Q: What does PBEsol give for diffusion of the interstitial C along the Σ3 (112)[1-10] symmetric tilt grain boundary in L12 Al3Sc (remark: not checked against measurements)?
A: The defect segregation energy, E$_{seg}$, from the Al$_3$Sc bulk to the boundary (negative for attraction) is -0.71 eV.